Simulation summary

| compound | case | method | Sn-F distance of the newly formed bond in the product [Å] | Si-H distance of the newly formed bond in the product [Å] |
|---|---|---|---|---|
| mono-H-terminated Si(100)-(2×1) (one H bonded to each dimer atom) | etch step (*Si)2(*SiH)SnF + HF(g) + H2O(g) → (*Si)(*SiH)SnF2 + *SiH + H2O(g) (HF breaking the Sn-Si back bond, with H2O as the proton's relay; Sn in place of the reacting Si atom), in-plane supercell area: 1.18 nm2 | r²SCAN+rVV10 | 1.93 | 1.49 |